Simulation summary

Calculations on an O atom (bonded to 2 In, 1 Ga and 1 Zn; to 2 In and 1 Zn without the defect; 3.67 Å from the defect) at interstitial H (charge -1; as H on metal; nearest metals Zn at 1.5 Å, Zn at 1.8 Å, Zn at 1.9 Å, Zn at 2.9 Å and Zn at 3.4 Å) in amorphous In-Ga-Zn oxide (In:Ga:Zn = 2:1:3) with r2SCAN meta-GGA (remark: such values missed their lab check; a learned potential made the glass; usually not the lowest form at this charge; includes a lasting rearrangement of the glass) yield a NQCC C_Q for ¹⁷O of -1.10 MHz and an asymmetry parameter of the nuclear quadrupole interaction of 0.76.
Calculations on a single Sb adatom at a close-packed step on vicinal Nb(110) with transition-state theory on PBEsol (remark: the same calculation in r2SCAN+rVV10 missed its lab check on barriers) yield an edge-diffusion jump rate per path along the base of the step at 25 °C of 340 s⁻¹, an edge-diffusion jump rate per path along the base of the step at 100 °C of 32000 s⁻¹, an edge-diffusion jump rate per path along the base of the step at 250 °C of 5.6e+06 s⁻¹ and an edge-diffusion jump rate per path along the base of the step at 400 °C of 9.9e+07 s⁻¹.